Simulation summary

Compound	Space group	System	Functional	Remark	Largest atomic shift in the host crystal [angstrom]
ordered Ga0.4Al0.6P	No. 119	O_i^× center, supercell size: 50 atoms	HSE06	-	0.444
Ca2LaSe3	No. 164	Se_i^× center, supercell size: 24 atoms	r2SCAN	-	0.331
CaSc2Pd2	No. 127	H_i^× center, supercell size: 30 atoms	r2SCAN	-	0.379
Ra2MnF6	P-3m1	neutral H interstitial, 27-atom cell	r2SCAN	-	0.077
BaMgGe	No. 198	Mg_i^× center, supercell size: 24 atoms	r2SCAN	-	1.035
RaHfS3	No. 38	F_i^× center, supercell size: 30 atoms	PBEsol	-	0.879
KAcCl4	No. 123	H_i^× center, supercell size: 24 atoms	r2SCAN	-	0.015
AgTlRhF6	No. 149	Cu_i^× center, supercell size: 27 atoms	r2SCAN	-	3.450
Sr5Cu2O8	No. 139	B_i^× center, supercell size: 45 atoms	r2SCAN	-	0.980
Hf3ZrIn3	No. 176	B_i^× center, supercell size: 28 atoms	r2SCAN	-	0.051
MgMoFe4	No. 216	H_i^× center, supercell size: 24 atoms	r2SCAN	doubtful	0.099
Au4Ag	No. 139	Ag_i^× center, supercell size: 25 atoms	r2SCAN	-	1.220